InGa7As8 (space group F-43m) | hybrid DFT (HSE06) | net magnetic moment μ 0.00 μB per atom
ZrHfCN (space group #160) | DFT (r2SCAN) | net magnetic moment μ 0.00 μB per atom
ZrGa₂Cl₆ (space group #14) | r2SCAN+rVV10 | net magnetic moment μ 0.00 μB per atom
CeIr3Si2 (space group Imma) | DFT (r2SCAN) (remark: the magnetic order is undecided) | net magnetic moment μ 0.14 μB per atom
ZnIr₂Mn (space group #225) | DFT (r2SCAN) | net magnetic moment μ 0.00 μB per atom
In₉Ra₁₉N₉ (space group #12) | r2SCAN+rVV10 | net magnetic moment μ 0.00 μB per atom
Ba₈SnW₁₆O₇₂Te₇ (space group #8) | DFT (r2SCAN) | net magnetic moment μ 0.00 μB per atom
ZnNi₅Fe₄ (space group #47) | DFT (r2SCAN) (remark: the magnetic order is undecided) | net magnetic moment μ 1.45 μB per atom
tetragonal perovskite strontium stannate | DFT (r2SCAN) | net magnetic moment μ 0.00 μB per atom
Mg₂SrN₂ (space group #164) | DFT (r2SCAN) | net magnetic moment μ 0.00 μB per atom
zuktamrurite (iron diphosphide) | DFT (r2SCAN) | net magnetic moment μ 0.00 μB per atom
A-site-ordered perovskite Mn₄Cu₃TmO₁₂ | DFT (r2SCAN) (remark: 4f moments left out) | net magnetic moment μ 0.50 μB per atom
Bi₄As₂S₃ (space group #12) | r2SCAN+rVV10 | net magnetic moment μ 0.00 μB per atom
MgCdBr4 (space group R-3m) | hybrid DFT (HSE06) | net magnetic moment μ 0.00 μB per atom
ordered AlAs₀.₅P₀.₅ (space group #115) | r2SCAN+rVV10 | net magnetic moment μ 0.00 μB per atom
Ta5Al3B (space group P63/mcm) | DFT (r2SCAN) | net magnetic moment μ 0.00 μB per atom